Simulation summary

Task: estimate the DFT-r2SCAN result for La2MgTiO6 (P21/c).
Answer: formation energy -3.57 eV per atom